First-principles data

When one Al atom on defect-free freestanding single-layer 1T-ZrS₂ is calculated with r2SCAN+rVV10 (remark: this method missed its lab check; may not be converged), the binding energy (at its deepest site, against the free atom, positive if bound) is 2.50 eV, the energy relative to the free atom (at the transition state for passing through) is 0.38 eV, the energy relative to bulk Al (at its deepest site) is 1.23 eV and the energy relative to bulk Al (at the transition state for passing through) is 4.12 eV.
When one ruthenium atom on an unsupported 1H-WS₂ monolayer with a pair of sulfur vacancies stacked directly above one another in the two faces is calculated with HSE06+rVV10 on r2SCAN+rVV10 geometries (remark: the same calculation in r2SCAN+rVV10 missed its lab check), the binding energy (at its deepest site, against the free atom, positive if bound) is 4.49 eV and the energy relative to an adatom on the pristine sheet (at its deepest site) is -2.26 eV.
We ran HSE06+rVV10 on r2SCAN+rVV10 geometries on one Ir atom on defective free-standing monolayer 1H-MoS₂ (a single V_S in the upper face) under 2% biaxial tension (remark: the same calculation in r2SCAN+rVV10 missed its lab check) and found that its binding energy (at its deepest site, against the free atom, positive if bound) is 5.67 eV, its energy relative to the free atom (at the transition state for passing through) is -2.95 eV, its energy relative to an adatom on the pristine sheet (at its deepest site) is -2.52 eV and its energy relative to an adatom on the pristine sheet (at the transition state for passing through) is 0.20 eV.
We ran rev-vdW-DF2 on r2SCAN+rVV10 geometries on single Ag atom on free-standing monolayer 1H-MoS₂ with a single Mo vacancy (remark: the same calculation in r2SCAN+rVV10 missed its lab check) and found that its binding energy (at its deepest site, against the free atom, positive if bound) is 3.15 eV, its energy relative to the free atom (at the transition state for passing through) is -3.12 eV, its energy relative to an adatom on the pristine sheet (at its deepest site) is -2.44 eV and its energy relative to an adatom on the pristine sheet (at the transition state for passing through) is -2.41 eV.
When one Fe atom on substrate-free graphene with a hexagonal six-atom vacancy whose 6 undercoordinated edge atoms are exchanged for N is calculated with HSE06+rVV10 on r2SCAN+rVV10 geometries (remark: the same calculation in r2SCAN+rVV10 missed its lab check), the binding energy (at its deepest site, against the free atom, positive if bound) is 4.01 eV and the energy relative to an adatom on the pristine sheet (at its deepest site) is -3.87 eV.
We ran PBEsol on rescaled r2SCAN geometries on the W_Al + N_i defect complex in aluminum (Al) [Fm3̄m] (108-site supercell, pair separation 3.50 Å, 2 common host neighbors, N coordinated by 4 Al) (remark: not checked against measurements; takes r2SCAN's k-mesh correction, which is too large for this functional; the interaction reaches far, so further shells and periodic images may matter; may not be converged with the k-mesh) and found that its binding energy (positive if they attract) is -0.064 eV.
We ran rev-vdW-DF2 on r2SCAN+rVV10 geometries on individual Cs atom on a free-standing 1H-MoS₂ membrane with a hole of one Mo atom and the six S atoms bonded to it (remark: the same calculation in r2SCAN+rVV10 missed its lab check; the empty opening is metastable) and found that its binding energy (at its deepest site, against the free atom, positive if bound) is 3.51 eV, its energy relative to the free atom (at the transition state for passing through) is -2.10 eV, its energy relative to an adatom on the pristine sheet (at its deepest site) is -1.67 eV and its energy relative to an adatom on the pristine sheet (at the transition state for passing through) is -0.25 eV.
When Cs adatom on free-standing N-doped monovacancy graphene, with the 3 atoms around the C vacancy replaced by N is calculated with RPBE on r2SCAN+rVV10 geometries (remark: the same calculation in r2SCAN+rVV10 missed its lab check), the binding energy (at its deepest site, against the free atom, positive if bound) is 2.78 eV, the energy relative to the free atom (at the transition state for passing through) is 7.88 eV, the energy relative to an adatom on the pristine sheet (at its deepest site) is -1.68 eV and the energy relative to an adatom on the pristine sheet (at the transition state for passing through) is 8.97 eV.
When free-standing monolayer 1H-MoS₂ with one Re_Mo substitutional defect and one adsorbed Ni atom is calculated with rev-vdW-DF2 on r2SCAN+rVV10 geometries (remark: the same calculation in r2SCAN+rVV10 missed its lab check), the binding energy (at its deepest site, against the free atom, positive if bound) is 3.43 eV, the energy relative to the free atom (at the transition state for passing through) is -0.45 eV, the energy relative to an adatom on the pristine sheet (at its deepest site) is 0.00 eV and the energy relative to an adatom on the pristine sheet (at the transition state for passing through) is 2.97 eV.
We ran rev-vdW-DF2 on r2SCAN+rVV10 geometries on one Mo atom on free-standing monolayer 1H-MoS2 with two S vacancies, one in each face and as close as they can be, at 4% biaxial tension (remark: the same calculation in r2SCAN+rVV10 missed its lab check) and found that its binding energy (at its deepest site, against the free atom, positive if bound) is 5.38 eV, its energy relative to the free atom (at the transition state for passing through) is -4.06 eV, its energy relative to an adatom on the pristine sheet (at its deepest site) is -3.42 eV and its energy relative to an adatom on the pristine sheet (at the transition state for passing through) is -2.10 eV.
We ran PBEsol on rescaled r2SCAN geometries on the Zr_Cu + N_i defect complex in copper (Cu) [Fm3̄m] (108-atom host supercell) (remark: not checked against measurements) and found that its binding energy (of the most stable configuration found, positive if they attract) is 1.080 eV.
We ran r²SCAN on the Ti-O pair (Ti on Ir's site and O off-centre on a vacant Ir site) in Ir [Fm-3m] (108-site supercell, 4.56 Å apart, on lattice sites 3.85 Å apart, sharing no host neighbours, O beside 3 Ir) (remark: this method missed its lab check on indium's pairs in Cu and Ag; may include binding to the vacancy beside O; the interaction reaches far, so further shells and periodic images may matter) and found that its binding energy (positive if they attract) is -0.180 eV.